At the harmonic transition-state theory on r²SCAN+rVV10//rev-vdW-DF2 level, the decomposition of surface-bound NH3 to surface-bound NH2 and H on Ir(211) with 9.1 coadsorbed NH per nm² (1.09 nm² surface supercell) (remark: the same calculation in rev-vdW-DF2 missed its lab check on clean surfaces' barriers; the layer rearranges into a higher form than its reference, and a lower one may exist) shows a log10 of the backward rate constant in s⁻¹ (300 °C, per site at unit coverages) of 3.4. According to PBEsol + non-self-consistent spin-orbit coupling on rescaled r²SCAN geometries, a free-standing 1.24 nm thick (100) film of Nb3Al (Pm-3n) (9 atomic layers, both faces Al/Nb-terminated, 300 K, current along the less conductive in-plane <100> axis) (remark: not checked against measurements; functionals differ widely on its moments) has a ballistic conductance per width of 7.41 G₀/nm, a ballistic conductance per cross-sectional area of 0.468 ×10¹⁵ S/m², a ratio to the bulk's ballistic conductance per area of 0.518 and a ratio to the bulk's conductivity (at the same constant relaxation time) of 0.360. According to HSE06 ΔSCF on r²SCAN+rVV10 geometries, a Hf atom (in C6H18HfN3; bonded to 3 N, and to 3 O of the surface) of the adsorbed product of the step O-H* + Hf(NMe2)4 → O-Hf(NMe2)3* + HNMe2 on hydroxylated (001) face of monoclinic-phase ZrO2 bearing 7.5 bridging OH groups per square nanometer (surface coverage 0.93 nm⁻²) (remark: not checked against measurements; the product may have lower forms; less sure for a transition metal in a compound) has a core-level Hf 4f7/2 binding-energy shift (relative to Hf bonded to 4 N in gaseous Hf(NMe2)4) of 0.22 eV. At the r²SCAN ΔSCF on r²SCAN+rVV10 geometries level, an O atom (in C3H8AlO2; bonded to C and Al; accepting 2 H bonds from O) of the adsorbed product of the step O-AlMe(OiPr)* + H2O → O-Al(OH)(OiPr)* + CH4 (earlier: AlMe2(OiPr) monomer binds at O-H and loses Me as CH4) on hydroxylated hexagonal La2O3(0001), with 10.0 OH per nm² (coverage 0.83 per nm²) (remark: not checked against measurements; one of several forms of this termination; the surface is metastable, as it has a lower form; the product may have lower forms; a little less sure, as it converged slowly) shows a core-level O 1s binding-energy shift (relative to O bonded to C and Al in gaseous AlMe2(OiPr)) of -1.63 eV and a final-state (screening) part of the O 1s shift (relative to O bonded to C and Al in gaseous AlMe2(OiPr)) of -1.06 eV. At the r2SCAN level, an O atom (bonded to 1 In and 3 Ga at 1.86 to 2.34 Å) in amorphous In-Ga-O with In:Ga = 1:2 (defect-free quenched configuration #6) (remark: such values missed their lab check; a learned potential made the glass; the sign means little, as η is near 1) shows a quadrupole coupling C_Q of ¹⁷O of -3.40 MHz and a field-gradient asymmetry η of 0.90. According to RPBE-D3//r²SCAN+rVV10, C2H4 adsorbed on hydroxylated wurtzite ZnO(0001), with 5.6 bridging OH per nm² (coverage 0.92 per nm², intact) (remark: not checked against measurements; the slab has an unscreened polarization field; a bond of the surface opens) has an adsorption energy (negative if bound) of -0.83 eV. According to HSE06, In on P's site in zinc-blende InP (F-43m) (charge 0, spin 1, about C3v symmetry, nucleus: In with 3 P at 2.53 to 2.56 Å and 1 In at 2.79 Å, 2.79 Å from the atom with the most spin, mean of 3 alike) has a net spin on the atom (in its Voronoi cell) of 0.202 electrons, a net s spin on the atom (in its PAW sphere) of 0.029 electrons, a net p spin on the atom (in its PAW sphere) of 0.158 electrons and a net d spin on the atom (in its PAW sphere) of 0.020 electrons. According to RPBE//rev-vdW-DF2, the decomposition of surface-bound CH3CH(CH3)OH to surface-bound CH3CH(CH3)O and H on Rh(111) with 3.0 coadsorbed PF3 per nm² (1.01 nm² surface supercell) (remark: any barrier to entering the layer is left out) has an energy of the transition state relative to the gas-phase reactant of 1.13 eV. According to ωB97X-D3(BJ), the reactant complex of the gas-phase protolysis Cu(dmap)2 + HCOOH → Cu(HCOO)(dmap) + Hdmap (doublet; Hdmap: 1-dimethylamino-2-propanol, dmap: 1-dimethylamino-2-propoxide) has an entropy at 298 K and 1 bar relative to the separated reactants of -159.5 J/(mol K), a total Hirshfeld charge on the first reactant's atoms of 0.19 e and a net spin population on the first reactant's atoms of 1.00. At the RPBE ΔSCF on r²SCAN+rVV10 geometries level, a C atom (in C4H11NSi; bonded to 3 H and C; 3.3 Å above the adsorbate-free surface's top heavy atom) of reacted SiH3(NEt2) (split into C4H11NSi (on O and Ru) and 2 × H (on Ru)) on Ru(0001)-(2×2) with 0.25 ML of O in hcp sites (surface coverage 0.99 nm⁻²) (remark: not checked against measurements; other products may be lower; the hole is probably overscreened in this small cell) shows a core-level C 1s binding-energy shift (relative to C bonded to 3 H and C in gaseous SiH3(NEt2), after adding the adsorbate-free surface's work function) of -0.38 eV. At the HSE06 on r²SCAN geometries level, an O atom (bonded to 1 In and 2 Ga; 3.27 Å from the defect) at an O vacancy holding one H (charge +1; as H on metal; the missing O was bonded to 3 Ga; nearest metals Ga at 1.7 Å, Ga at 2.0 Å, Ga at 2.3 Å, Ga at 3.3 Å and In at 3.5 Å) in amorphous In-Ga-O with In:Ga = 1:1 (remark: such values missed their lab check; a learned potential made the glass) shows a quadrupole coupling C_Q of ¹⁷O of 5.82 MHz. At the r²SCAN on HSE06 geometries level, the lithium-chlorine pair (Li_{Ga}–Cl_{O}) in beta-gallium oxide (C2/m) (charge +1, spin 1, on the Ga site with 4 O at a mean 1.84 Å and the O site with 3 Ga at a mean 1.91 Å, about Cs symmetry, nucleus: O with 1 Li at 1.84 Å and 2 Ga at 1.89 to 1.99 Å, with the most spin, mean of 2 alike) shows a quadrupole coupling eQVzz/h of ¹⁷O of -10.2 MHz and a net spin on the atom (in its Voronoi cell) of 0.710 electrons. At the HSE06 on r²SCAN geometries level, an O atom (bonded to 2 Ga and 2 Zn; to 2 Ga and 1 Zn without the defect; 3.81 Å from the defect) at an O vacancy (charge +2; the missing O was bonded to 1 Ga and 3 Zn; nearest metals Ga at 2.2 Å, Zn at 2.7 Å, Zn at 2.8 Å, Zn at 2.8 Å and Zn at 3.1 Å) in amorphous Ga-Zn-O with Ga:Zn = 1:1 (remark: such values missed their lab check; a learned potential made the glass; includes a lasting rearrangement of the glass; the sign means little, as η is near 1) shows a quadrupole coupling C_Q of ¹⁷O of 5.08 MHz. At the PBEsol ΔSCF on r²SCAN+rVV10 geometries level, a Cl atom (bonded to Hf of the surface) of reacted SiCl4 (split into Cl3Si (on Hf and O) and Cl (on Hf)) on fluorinated (001) surface of monoclinic HfO2 with a bridging F coverage of 7.6 nm⁻² (surface coverage 0.95 nm⁻²) (remark: not checked against measurements; one of several forms of this termination; the surface is metastable, as it has a lower form; other products may be lower) shows a core-level Cl 2p3/2 binding-energy shift (relative to Cl bonded to Si in gaseous SiCl4) of -3.00 eV. At the optB88-vdW//rev-vdW-DF2 level, the reaction Si3H8* → SiH3SiH2SiH2* + H* on Si-terminated IrSi(011) (axes b < a < c) precovered with 4.4 PF3 per nm² (1.57 nm² surface supercell) (remark: not checked against measurements) shows a reaction energy (each species adsorbed separately) of -0.42 eV. At the r²SCAN ΔSCF on r²SCAN+rVV10 geometries level, an F atom (in HF, which has no bond to the surface; bonded to H; donating an H bond to F) of reacted F2 (split into F (on Si) and HF (with H from the slab, with no bond to the surface)) on H-terminated 4H-SiC(0001) (one H per surface Si) (surface coverage 1.02 nm⁻²) (remark: not checked against measurements; other products may be lower) shows a core-level F 1s binding-energy shift (relative to F bonded to F in gaseous F2) of -5.23 eV, an initial-state part of the F 1s shift (relative to F bonded to F in gaseous F2) of -4.16 eV and a final-state (screening) part of the F 1s shift (relative to F bonded to F in gaseous F2) of -1.07 eV.